First-principles data

Within HSE06@PBE, BiS2Tl (space group R-3m) ((0001) in-plane biaxial strain of +1.5%, no out-of-plane cell relaxation) is found to have a calculated Eg (direct) of 0.950 eV. In experiments on unstrained BiS2Tl (R-3m), the band gap is 0.4 eV.

2H-AlCuO2 (space group P63/mmc) (pressure: 8 GPa) was studied in HSEsol, where its calculated Eg (direct) equals 3.817 eV.

A two-dimensional (2D) nanosheet of Bi2GeTe4 (+1.6% in-plane uniaxial strain perpendicular to the shortest lattice vector) was studied in GLLB-SC, where its calculated Eg (direct) equals 1.799 eV.

Within HSE06 hybrid DFT, CdHg3SeTe4Zn (space group Cm) (+2.4% (010) biaxial strain) is found to have a calculated Eg (direct) of 0.165 eV.